DFT results

Task: estimate the r2SCAN+rVV10 result for a vacuum-separated HfO2 (001) slab containing 4 cation layers and constructed from the monoclinic structure (space group P21/c) (H2O coverage of 2 per 26 Å² on each side) (remark: not checked against measurements).
Answer: average bond length d_avg between surface OH and its 2 coordinating cations 2.17 Å, mean Bader charge qB of surface OH species shared by 2 metal centres -0.70 e, average metal–H2O bond length of surface μ_1-H2O 2.33 Å and mean net Bader charge of H2O attached to 1 cation at the surface 0.02 e

Q: What does r2SCAN+rVV10 give for an unsupported (111) nanosheet comprising 5 cationic layers of orthorhombic Pca21-Hf0.5Zr0.5O2 (spontaneous polarization along c, Hf/Zr/Hf/Zr plane sequence, top and bottom surfaces each with 5 H2O added per 45 Å²) (remark: not checked against measurements)?
A: The mean bond distance to the cations for 2-coordinate OH on the positively polarised face is 2.20 Å, the mean Bader charge on OH bonded to 2 cations at the positive polar face is -0.71 e, the mean bond distance to the cations for 3-coordinate OH on the positively polarised face is 2.30 Å, the mean Bader charge on OH bonded to 3 cations at the positive polar face is -0.70 e, the mean Bader charge of H2O bound to no cations (at the polarization's positive face) is -0.02 e and the average cation–H2O bond length for 1-fold coordinated H2O on the positive polar surface is 2.36 Å.